Simulation summary

[RPBE//r2SCAN+rVV10] hydroxylated α-cristobalite SiO2(101) with 4.9 single silanols per nm², reaction O-Sb(OEt)2* + Te(SiMe3)2 → O-Sb(OEt)(Te(SiMe3))* + SiMe3(OEt) (ligand swap with a co-reactant; following O-H* + Sb(OEt)3 → O-Sb(OEt)2* + EtOH; the grafted Sb is bonded to one O of the surface), 1.63 nm² cell (remark: not checked against measurements; includes a rearrangement after desorption): desorption energy of the gas-phase product = -1.45 eV
[HSE06] monoclinic O2Zr (P21/c, No. 14), niobium-fluorine pair (Nb_Zr–F_O), in its lowest form at each charge (remark: the pair may not be bound; not checked against measurements): min eig(P_ij), elastic dipole tensor, q = +2, E_F − E_VBM = 0 (positive for expansion) = -10.4 eV, intermediate principal value of the elastic dipole tensor (positive = expansive) for charge state +2, Fermi level at the VBM = -1.7 eV, largest principal value of the elastic dipole tensor in charge state +2 with the Fermi level at the VBM (positive for lattice expansion) = 2.2 eV
[DD-PBE0 on HSE06 geometries] diamond cubic Si (Fd-3m, No. 227), gallium-gold pair (Ga_Si–Au_Si), charge +1, spin 1/2, about Cs symmetry, nucleus: Au with 3 Si at 2.42 to 2.44 Å and 1 Ga at 2.64 Å, part of the defect, 2.42 Å from the atom with the most spin (remark: transition-metal guests' couplings missed their lab check): ¹⁹⁷Au isotropic hyperfine coupling constant = -31.0 MHz, ¹⁹⁷Au anisotropic hyperfine coupling b (A_∥ = a + 2b) = 14.9 MHz
[optB88-vdW//rev-vdW-DF2] Cu(acac)2 adsorbed on Al-terminated θ-CuAl2(001) precovered with 1.6 acac per nm², 1.83 nm² cell, acac: acetylacetonate (remark: the same calculation in rev-vdW-DF2 missed its lab check on clean surfaces; the surface itself rearranges; the layer rearranges into a higher form than its reference, and a lower one may exist; an adsorbed state may be short-lived; it may split as it lands; the clean surface was searched harder than the layer): adsorption energy difference from the bare surface (positive if weaker) = 0.43 eV
[PBEsol] Ir (Fm-3m), Pt on Ir's site at the 1/2⟨110⟩ 60° dislocation, Burgers vector 1/2⟨110⟩, line along ⟨110⟩, glide plane (111), one defect per 8.1 Å of line: distance from the dislocation core center to the most stable site = 3.7 Å
[r2SCAN on HSE06 geometries] sapphire (Al2O3), hafnium-hafnium pair (Hf_Al–Hf_Al), charge 0, spin 1, about Ci symmetry, nucleus: Al with 6 O at 1.84 to 1.99 Å, 3.27 Å from the atom with the most spin, mean of 2 alike (remark: the ground state is unsure; the isotropic part lacks core polarization): isotropic component of the aluminum-27 hyperfine interaction = 13.0 MHz, ²⁷Al dipolar hyperfine coupling b (A_∥ = a_iso + 2b) = 0.47 MHz
[optB88-vdW//rev-vdW-DF2] CH3CH(CH3)OH* → CH3CH(CH2)OH* + H* on Ru(0001) already carrying 2.9 × 10¹⁴ PF3/cm², 1.02 nm² cell (remark: the same calculation in rev-vdW-DF2 missed its lab check on clean surfaces' barriers; any barrier to entering the layer is left out): E_a,app (from the gas-phase reactant) = -0.52 eV
[r2SCAN on HSE06 geometries] monoclinic HfO2, nitrogen-magnesium pair (N_O–Mg_Hf), charge 0, spin 1/2, on the O site with 3 Hf at a mean 2.08 Å, about C1 symmetry, nucleus: O with 1 N at 1.37 Å, 1 Mg at 2.16 Å and 1 Hf at 2.19 Å, 1.37 Å from the atom with the most spin: nuclear quadrupole coupling constant of ¹⁷O = -12.4 MHz, net spin within the atom's Voronoi cell = 0.177 electrons
[r2SCAN+rVV10] β-Si3N4(0001) terminated with 6.0 NH2 and 6.0 NH groups per nm², reaction N-H* + VO(OiPr)3 → N-VO(OiPr)2* + iPrOH (first ligand exchange), 1.50 nm² cell (remark: this method missed its lab check on barriers): activation energy with respect to the adsorbed reactant = 1.05 eV, transition-state energy relative to the separated reactants = 0.15 eV, ΔE‡_rev (adsorbed products) = 0.71 eV, overall reaction barrier, maximum energy rise from any state to a subsequent state, including product desorption = 1.05 eV
[r2SCAN+rVV10] amorphous ZrSiO4, reaction Zr-O + NH3 → Zr-NH2 + H-O of one molecule with one Zr-O bond, at one 2.19 Å bond picked as typical, with the attacked Zr bonded to 7 O, and the leaving O to 1 Si and 2 Zr at angles of 102° and 105° to the bond (remark: barely checked against measurements; a learned potential made the glass; other bonds change too; probably about 0.2 eV too low, to judge by coupled cluster on molecules; the search is unsure in glasses with a metal; includes the molecule's move from another atom, where it may react more easily; leaves out any barrier to the bond's final parting): activation energy relative to the molecule's lowest-energy state next to the bond = 1.59 eV
[r²SCAN] monoclinic Ga2O3, vacancy-calcium pair (V_Ga–Ca_Ga), in its lowest form at each charge (remark: the supercell may bias an open shell's anisotropy; not checked against measurements): sensitivity of the defect formation energy to biaxial tensile strain in the (001) plane, charge state -1, electron chemical potential at the VBM = -289 meV/%, formation energy strain slope, uniaxial tension ∥ [100], q = -1, E_F − E_VBM = 0 = -94 meV/%